{"compound": "H/Si(111) at a coverage of one H on every top-layer Si atom", "system": "etch step (*Si)3Si• + SF6(g) → (*Si)3SiF + SF5(g) (the dangling bond taking F from SF6), 1.15 nm² cell", "method": "r²SCAN+rVV10", "Si-F distance at the transition state (a bond that the reaction forms) [Å]": 2.34, "scissile F–S bond length in the transition structure [angstrom]": 1.75, "lower bound on the imaginary frequency of the transition state [cm^-1]": 436}
{"compound": "α-cristobalite SiO2(101) slab terminated by 4.9 single Si–OH groups per nm² of surface", "system": "etch step (*O)SiF3 + CH2F2(g) → *OCH2F + SiF4(g) (CH2F2 breaking the last Si-O back bond; once the site has reacted with 2 HF), 1.63 nm² cell", "method": "r²SCAN+rVV10", "Si-F distance at the transition state (a bond that the reaction forms) [Å]": 1.67, "O-C distance at the transition state (a bond that the reaction forms) [Å]": 2.35, "scissile F–C bond length in the transition structure [angstrom]": 2.43, "scissile Si–O bond length in the transition structure [angstrom]": 1.85, "lower bound on the imaginary frequency of the transition state [cm^-1]": 209}